First-principles data

HISS run on an O vacancy near the interface of amorphous HfO2 on amorphous In2O3, 2.0 Å into the amorphous HfO2 from interface 1 (remark: one site in one model; one charge is only metastable; includes a wider rearrangement of the stack; a lower structure may be missing; the same calculation in HSE06 missed its lab check) finished: ε(+2/0) − E_VBM, a-In2O3 = 4.04 eV